Crystal	Space group	Method	Result
YMgAl	P-62m	r2SCAN	reflectance (450 nm) 56 %; reflectance (550 nm) 64 %; reflectance (633 nm) 61 %; reflectance (650 nm) 62 %
La4Zn3Sn	R-3m	r2SCAN	nearest neighbours (La–Zn) 3.12 Å; nearest neighbours (La–Sn) 3.33 Å